normal Si-N bond in the near-interface region of the Si$_3$N$_4$/Si(001) stack, 1.8 Å into the amorphous Si3N4 from interface 1, total charge 0, reaction: among the atoms of Si-N + H2, a step that breaks H-H and forms Si-H, Si-H and N-H by DFT-HSE06 (remark: one path at one site in one model; not checked against measurements) -> reaction energy (final less initial state) 0.97 eV
unsaturated bond on a Ga atom bonded to three N atoms, close to the interface of SiO$_2$ on the polar faces of Al$_{0.25}$Ga$_{0.75}$N, 0.6 Å into the Al0.25Ga0.75N from interface 1, the metal face, (0001), of Al0.25Ga0.75N against SiO2, total charge 0, reaction: among the atoms of Ga-H + H2O, a step that breaks Ga-H and O-H and forms Ga-O and H-H by HISS (remark: one path at one site in one model; not checked against measurements) -> reaction energy (final less initial state) 1.22 eV
a Si dangling bond (backed by two Si and one O) near the interface of HfO2 on Si(001), 0.4 Å into the Si from interface 1, the upper (001) face of Si against HfO2, total charge 0, reaction: Si-F + H2O → Si-OH + HF by RPBE (remark: one path at one site in one model; an end point may not be fully relaxed; not checked against measurements) -> reaction energy (final less initial state) 0.50 eV
a Ge dangling bond (backed by two Ge and one Si) near the interface of SiO2 on relaxed Si0.25Ge0.75(001), 0.5 Å into the Si0.25Ge0.75 from interface 2, total charge 0, reaction: Ge• + H2O → Ge-OH + H by LC-ωPBE (remark: one path at one site in one model; the released atom ends up bonded, not free; an end point may not be fully relaxed; the path dips below its end; not checked against measurements) -> reaction energy (final less initial state) 1.71 eV
dangling bond of C3≡Si• type near the SiO$_2$ interface with both polar faces of 4H-SiC (model 3), 0.6 Å into the 4H-SiC from interface 1, the Si face, (0001), of 4H-SiC against SiO2, total charge 0, reaction: Si• + H2O → Si-OH + H by LC-ωPBE (remark: one path at one site in one model; the released atom ends up bonded, not free; not checked against measurements) -> reaction energy (final less initial state) -2.68 eV
regular Hf-O bond near the o-HfO$_2$(100)/a-SiO$_2$ interface, 0.6 Å into the orthorhombic HfO2 from interface 1, total charge 0, reaction: Hf-O + H2O → Hf-OH + H-O by RPBE (remark: one path at one site in one model; not checked against measurements) -> reaction energy (final less initial state) 0.62 eV
a Ge dangling bond (backed by three Ge) near the interface of HfO2 on Ge(001), 0.7 Å into the Ge from interface 2, the lower (001) face of Ge against HfO2, total charge 0, reaction: among the atoms of Ge• + HCl, a step that breaks Ge-Ge, Hf-O and O-H and forms Ge-H and Hf-Cl by DFT-r2SCAN (remark: one path at one site in one model; the start was held apart, and is no minimum; the end is hardly a minimum; the products have a lower arrangement; not checked against measurements) -> reaction energy (final less initial state) 1.90 eV
a regular Si-O bond near the interface of nitrided SiO2 on Si0.75Ge0.25(110) strained to Si, 0.0 Å into the amorphous SiO2 from interface 1, total charge 0, reaction: among the atoms of Si-O + H2, a step that breaks H-H and forms Si-H and O-H by HISS (remark: one path at one site in one model; not checked against measurements) -> reaction energy (final less initial state) 1.21 eV